When a neutral Va_N center (next to 2 Ga, 1 Sc and 1 Y) in ScGaYAlN₄ (Pm) (32-atom host supercell) is calculated with r²SCAN+D3(BJ)-ATM, the net spin moment of the cell is 1 μB and the largest spin moment on one atom is 0.069 μB.